Simulation summary

At the MACE-MPA-0 (machine-learned potential) level, SrGaBS4 in P4/nbm, tetragonal shows a cell volume per atom of 23 Å3/atom.
At the BEEF-vdW level, TiMo2Si6 in C222, orthorhombic shows a heat of formation of -0.5 eV per atom.
According to SevenNet-l3i5 (machine-learned potential), TaIrNiZn in I-4m2, tetragonal has an elastic stiffness coefficient c44 of 59.20 GPa and a VRH Poisson's ratio of 0.397.
At the r2SCAN level, Na3TeF in Pm-3m, cubic (pressure: 6 GPa) shows a cell volume per atom of 18 Å3/atom.
According to rMS-RPBEl, V2WSi2 in P4/mbm, tetragonal has a cell volume per atom of 13 Å3/atom.
At the BEEF-vdW level, C2HgN2Se2 in P2_1/c, monoclinic shows a cell volume per atom of 25 Å3/atom.
According to PBEsol, MoP2 in Cmc2_1, orthorhombic ((100)-plane biaxial strain: +2%, cell clamped out of plane) has an electronic density of states near the Fermi level (within about 0.2 eV) of 0.168 states/eV per atom, a strain energy of 16.59 meV per atom and an average in-plane stress (σ_xx + σ_yy)/2 (tensile > 0) of 8.799 GPa.
At the PBEsol level, NaHS in I4/m shows a static dielectric constant ε_0 of 10.
At the PET-MAD-S 1.6 (machine-learned potential) level, ordered Sn0.5Ge0.5C3 in P3m1, trigonal shows a G_H of 108.8 GPa, a modulus of elasticity (Hill average) of 276.2 GPa, an elastic stiffness coefficient c11 of 298.8 GPa, an elastic stiffness coefficient c12 of 92.28 GPa, an elastic stiffness coefficient c13 of 157.2 GPa and an elastic stiffness coefficient c33 of 466.0 GPa.
According to r2SCAN, TlGaCl2F4 in C2/m, monoclinic has an average high-frequency dielectric constant of 3.196 and a direction-averaged n(0) of 1.788.
According to OFR2, Al3InP2Sb2 in Cm has a cell volume per atom of 26 Å3/atom.
According to MS2, ScHfSnN in P6_3mc, hexagonal has an electronic density of states near the Fermi level (within about 0.2 eV) of 0.381 states/eV per atom.
According to GFN1-xTB (tight binding), ordered Si0.5Ge0.5 in P3m1, trigonal (pressure: 4.5 GPa) has a cell volume per atom of 22 Å3/atom.
According to HSE06, Al3GaSnAs2Se in Cm, monoclinic has a heat of formation of -0.4 eV per atom.
At the r2SCAN level, Ti2VB2 in P4/mbm, tetragonal shows a heat of formation of -0.7 eV per atom.
At the SevenNet-0 (machine-learned potential) level, NiPtF6 in R-3, rhombohedral (+1.5% (10-10) biaxial strain) (remark: without LO-TO splitting) shows a maximum zone-center phonon frequency (no LO-TO splitting) of 579 cm-1.